Computed values

r2SCAN ΔSCF on HSE06 geometries run on SiO2 on Si(001), Si atom (bonded to 1 F at 1.61 Å and 3 Si at 2.33 to 2.43 Å; bonded to the added F; 0.8 Å into the Si from the interface) at a Si dangling bond (backed by three Si) with added F (charge 0; at the interface) in a stack (remark: atoms' shifts narrowly missed their lab check; one small model of the interface; the frozen core made Si's shifts 12% too large in test molecules) finished: XPS binding-energy shift of Si 2p from the same atom's defect-free value = 1.00 eV